Simulation summary

BeSe (F-43m, cubic), (111) cleavage
functional: r²SCAN
remark: this method missed its lab check; may depend on the slab's thickness; leaves out plastic flow and lattice trapping
Griffith K_Ic for the least tough crack-front direction: 0.484 MPa m^0.5
mode I critical stress intensity factor from the Griffith criterion, maximized over crack-front directions: 0.487 MPa m^0.5

TiSi2 (Cmcm, orthorhombic), (010) cleavage, C49 structure, axes a < c < b
functional: r²SCAN
remark: this method missed its lab check; leaves out plastic flow and lattice trapping
Griffith K_Ic for the least tough crack-front direction: 0.89 MPa m^0.5
mode I critical stress intensity factor from the Griffith criterion, maximized over crack-front directions: 0.91 MPa m^0.5

Ir (Fm-3m, cubic), (210) cleavage
functional: r²SCAN
remark: this method missed its lab check; leaves out plastic flow and lattice trapping
Griffith K_Ic for the least tough crack-front direction: 1.98 MPa m^0.5
mode I critical stress intensity factor from the Griffith criterion, maximized over crack-front directions: 2.04 MPa m^0.5